DFT results

Formula & System & Method & Remark & Difference in gas-referenced transition-state energy between the covered and clean surfaces (covered − clean) [eV] \\
\hline
OH* → H* + O* on O-precovered Ru(10-15) (8.9 O atoms/nm²) & A = 1.35 nm² & optB88-vdW//rev-vdW-DF2 & the same calculation in rev-vdW-DF2 missed its lab check on clean surfaces' barriers; the barrier may be too high, as the path starts above the reactants' lowest state; the layer rearranges into a higher form than its reference, and a lower one may exist; the search may have missed a lower arrangement of the layer & 1.10 \\
reaction Cu(hfac)(vtms)* → Cu(CF3C(O)CC(CF3)O)(vtms)* + H* on Al-terminated θ-CuAl2(001) precovered with 15.9 Al per nm² & 1.83 nm² cell, hfac: hexafluoroacetylacetonate, vtms: vinyltrimethylsilane, SiC5H12 & rev-vdW-DF2 & this method missed its lab check on clean surfaces' barriers; the barrier may be far too high, as the path may not begin at the reactant's lowest pose; the clean surface was searched harder than the layer & 1.34 \\
Ir(acac)3* → Ir(acac)2* + acac* on O-precovered Ir(111) (5.0 O/nm²) & 1.61 nm² cell, acac: acetylacetonate & rev-vdW-DF2 & this method missed its lab check on clean surfaces' barriers; the clean surface was searched harder than the layer; DFT didn't follow the whole path; the clean surface's value is doubtful & 0.40 \\
the reaction MoH2Cp2* → MoHCp2* + H* on Mo(110) precovered with 11.4 H per nm² & 1.75 nm² cell & rev-vdW-DF2 & this method missed its lab check on clean surfaces' barriers; the clean surface's value is doubtful & 1.19 \\
reaction Rh(C2H4)2(Cp)* → Rh(cyclo[CCHCHCHCH])(C2H4)2* + H* on Rh(111) precovered with 10.2 O per nm² & A = 1.57 nm² & RPBE//rev-vdW-DF2 & it binds differently on the clean surface & 0.53 \\